DFT results

[r2SCAN+rVV10] orthorhombic Co2NS4 in No. 29: G = 34 GPa, modulus of elasticity in tension = 85 GPa
[r2SCAN meta-GGA] orthorhombic Y2Ir in No. 58: G = 15 GPa, modulus of elasticity in tension = 43 GPa
[r2SCAN meta-GGA] monoclinic Ni6B5 in No. 15: G = 105 GPa, modulus of elasticity in tension = 279 GPa
[r2SCAN meta-GGA] monoclinic V3Mn5Si16 in No. 11: G = 160 GPa, modulus of elasticity in tension = 378 GPa
[r2SCAN meta-GGA] tetragonal La4FeCo3Si4 in No. 111: G = 35 GPa, modulus of elasticity in tension = 85 GPa
[r2SCAN meta-GGA] orthorhombic CuNi3As8O16 in No. 21: G = 27 GPa, modulus of elasticity in tension = 72 GPa
[r2SCAN+U] pyrochlore Ca2Os2O7: G = 100 GPa, modulus of elasticity in tension = 252 GPa
[r2SCAN+rVV10] wolframite-type zinc molybdenum oxide: G = 45 GPa, modulus of elasticity in tension = 123 GPa
[r2SCAN+rVV10] monoclinic Mg2GaAlAs2Te2 in No. 6: G = 24 GPa, modulus of elasticity in tension = 63 GPa
[r2SCAN meta-GGA] orthorhombic Ba2CdAs2 in No. 59: G = 20 GPa, modulus of elasticity in tension = 50 GPa
[r2SCAN meta-GGA] Sc3Ti2Pt3 in P63/mcm: G = 39 GPa, modulus of elasticity in tension = 106 GPa
[r2SCAN+rVV10] trigonal Pt2Ga2Al in No. 164: G = 61 GPa, modulus of elasticity in tension = 164 GPa
[r2SCAN meta-GGA] InGaTa4Te4 in P2/m: G = 11 GPa, modulus of elasticity in tension = 28 GPa
[r2SCAN meta-GGA] tetragonal Ni6ZnSnN2 in No. 123: G = 69 GPa, modulus of elasticity in tension = 186 GPa
[r2SCAN meta-GGA] orthorhombic Nb4W2AuHg in No. 51: G = 54 GPa, modulus of elasticity in tension = 149 GPa
[r2SCAN+rVV10] cubic Ba3BiI3 in No. 214: G = 8 GPa, modulus of elasticity in tension = 21 GPa
[DFT (PBEsol)] tetragonal RbNi2P4 in No. 139: G = 36 GPa, modulus of elasticity in tension = 98 GPa
[r2SCAN meta-GGA] tetragonal PdPtSi in No. 119: G = 50 GPa, modulus of elasticity in tension = 140 GPa
[r2SCAN meta-GGA] tetragonal Ti2TcBe in No. 123: G = 77 GPa, modulus of elasticity in tension = 197 GPa
[r2SCAN meta-GGA] tetragonal CsSrRu2Rh2As4 in No. 115: G = 32 GPa, modulus of elasticity in tension = 82 GPa
[r2SCAN meta-GGA] orthorhombic Li2Ga2TiGeO8 in No. 17: G = 80 GPa, modulus of elasticity in tension = 202 GPa
[r2SCAN+rVV10] rhombohedral Sr3Po2Br2 in No. 166: G = 11 GPa, modulus of elasticity in tension = 28 GPa
[r2SCAN meta-GGA] orthorhombic Al2VO4 in No. 74: G = 110 GPa, modulus of elasticity in tension = 283 GPa
[r2SCAN+rVV10] Sc5Te4Se4 in P-1: G = 21 GPa, modulus of elasticity in tension = 54 GPa